[PBEsol ΔSCF on r²SCAN+rVV10 geometries] clean (0001)-oriented α-Al2O3 surface, C atom (bonded to H and 2 C; C-C 1.39 to 1.40 Å) of intact adsorbed ZrCp(NMe2)3, surface coverage 0.73 nm⁻² (remark: its lab check passed, but had no case like this; partly dissociated, with a bond stretched by over 18%; at best metastable, as a reacted form is lower): core-level C 1s binding energy (from the vacuum level of the adsorbate-free surface, calibrated to one measured line) = 289.26 eV
[ωB97M-V//r²SCAN+rVV10] β-Si3N4(0001) surface with 6.0 NH2 and 6.0 NH groups per nm², etch step (*N)2(*NH)Si(NH2) + HF(g) → (*N)2(*NH)SiF + NH3(g) (HF replacing NH2), surface unit cell of 1.50 nm² (remark: not checked against measurements): adsorption energy before reaction (negative if bound) = -0.67 eV, reaction energy (from the separated reactants to the separated products) = -0.99 eV, reaction energy (from the separated reactants to the adsorbed products, before desorption) = -1.29 eV, desorption energy of the gaseous product = 0.30 eV
[r²SCAN+rVV10] a 5-atom W cluster on θ-TaN(0001), with a full layer of NH in the places of the next N, lowest form found, unreacted with the surface (remark: this method missed its lab check; a larger cell may hold a lower, longer shape; rests on an intact structure that is metastable against reacting with the surface; the program warned about an electronic state; the slab's magnetism may be an artefact; an idealized termination): binding energy per atom against isolated adatoms (positive if bound) = 0.87 eV, energy to detach one atom as an isolated adatom = 0.81 eV, energy per atom relative to the bulk metal = 3.13 eV, binding energy per atom against free atoms (positive if bound) = 5.23 eV, energy to split into adsorbed clusters of 3 and 2 atoms = 1.94 eV
[r²SCAN+rVV10] α-cristobalite SiO2(101) with 4.9 single silanols per nm², band of the C-N stretch of N bonded to C and Mo (mixed with the skeletal bend at C bonded to three C and N; Mo-N stretch of N bonded to C and Mo; one mode per cell) at the reacting site after the step O-H* + Mo(NtBu)2(NMe2)2 → O-Mo(NtBu)2(NMe2)* + HNMe2, 1.6 nm² cell (remark: such values missed their lab check in r2SCAN+rVV10; the product may have lower forms): harmonic wavenumber = 1261 cm-1, harmonic wavenumber with D in place of H = 1262 cm-1
[HSE06 on r²SCAN geometries] amorphous oxide with a metal composition of In:Ga:Zn = 3:1:1, O atom (bonded to 3 In and 1 Zn at 2.09 to 2.23 Å), quenched sample no. 4, free of defects (remark: such values missed their lab check; a learned potential made the glass): quadrupole coupling C_Q of ¹⁷O = 4.00 MHz
[ωB97M-V//ωB97X-D3(BJ)] gas-phase dissociation ZrCp(NH2)⁻ → Zr(NH2)⁻ + Cp (remark: not checked against measurements; a ground state's spin is unsure): dissociation energy at 0 K = 4.41 eV
[PBEsol] Ta2N (P-3m1), randomly placed Ti atoms on Ta sites, 3.0 per 100 lattice sites, or 5% of the Ta sites: root-mean-square displacement of the atoms from their lattice sites = 0.02 Å, largest principal strain against the perfect crystal at equal volume (in any cell, uncertain by up to 2 points) = 0.4 %
[LDA] anatase TiO2, (101) film at +0.5% biaxial strain, space group C2/m (remark: not checked against measurements): strain energy relative to the stress-free cell = 1.7 meV per formula unit, mean in-plane stress (positive if tensile) = 1.5 GPa
[optB88-vdW//rev-vdW-DF2] MoO(OH)Cl2 adsorbed on Mo(111) (remark: the same calculation in rev-vdW-DF2 missed its lab check; some starts fell apart, so it may be short-lived): formation energy (against Mo(s), HCl(g), H2O(g) and H2(g)) = -6.89 eV
[PBEsol] orthorhombic SiY (Cmcm), randomly distributed Si vacancies, defect-to-lattice-site ratio 6.2:100, corresponding to 12% of the silicon positions: shortest distance from Si to the nearest Si = 2.42 Å, shortest distance from Si to the nearest Y = 2.83 Å, shortest distance from Y to the nearest Y = 3.43 Å
[HSE06 at r²SCAN's lattice] AlN, O_i, charge state -2, C_3v symmetry: mean distance from O to 3 Al neighbours (for the defect's O) = 1.791 Å
[transition-state theory on optB88-vdW//r²SCAN+rVV10] W (110), bare, tetrakis(dimethylamido)hafnium adsorbed on a full inhibitor layer of (dimethylamino)trimethylsilane (bound by SiMe3(NMe2) → SiC5H14N* + ½ H2; 2.0 per nm²), less one molecule per cell,, 1.48 nm² surface unit cell, gas-phase pressure of 10 Pa (remark: not checked against measurements; with estimated vibrations): log10 of the equilibrium fractional coverage by the intact molecule, ignoring reactions (250 °C) = -1.0
[r²SCAN+rVV10 on rescaled PBEsol geometries] cubic NTi (Fm-3m), (7 -1 1)-oriented surface, vicinal of (100), no reconstruction, lowest-energy step termination at mid-range μ in PBEsol, lowest CN = 3 (N), N step excess of +0.5 atoms per period over bulk and terrace contributions (remark: not checked against measurements): work function = 3.62 eV
[r2SCAN] cubic AlMo3 (Pm-3n), V_Al–O complex, oxygen with 4 Mo in its first coordination shell (remark: not checked against measurements): binding energy of interstitial O to the vacancy (positive if they attract, without zero-point energy) = 1.71 eV, binding energy of interstitial O to the vacancy (positive if they attract, with zero-point energy) = 1.74 eV
[rev-vdW-DF2//r²SCAN+rVV10] HF/a-InGaZnO4 (coverage 12.0 nm⁻², clean starting surface), reaction HF(g) → HF(surface, split or whole), surface unit cell of 1.16 nm² (remark: not checked against measurements; a rebuilt layer, which a real surface needn't reach; one patch of a glass that a learned potential made): mean reaction energy (from zero up to this coverage) = -1.24 eV, mean reaction energy (from 7.7 per nm² up to this coverage) = -0.92 eV
[HSE06] Si, Mo_Si, total spin moment of 2 μB in the 0 charge state and 1 μB in the -1 charge state (remark: such energies were too low in their lab check): vertical photoionization energy (electron release from charge -1) = 0.09 eV, vertical emission energy if radiative (hole capture at charge -1) = 1.05 eV